We ran r²SCAN+rVV10 on a freestanding sheet of ordered SnPtS0.5Se3.5 [Cm] (1-layer slab) and found that its mean distance to the nearest neighbour is 2.510 Å, its height between the outermost atoms is 3.026 Å, its lattice constant a is 7.470 Å and its lattice constant b is 12.91 Å. We ran HSE06 on the neutral selenium vacancy (V_{Se}) (site 3 of 3) in Zn7Se6Te [Imm2] (28-atom cell, chemical potentials of the pure elements) (remark: doubtful: it includes the strain energy of another functional's geometry) and found that its formation energy is 3.70 eV. When the (100) surface of UFe2CSi [Cmcm] (7.3 Å film) is calculated with MACE-MPA-0 (machine-learned potential), the surface energy is 2.10 J/m². We ran MACE-MPA-0+D3(BJ) (machine-learned potential) on Lu2TiO5 [Cmcm] and found that its volume is 13.8 Å³ per atom.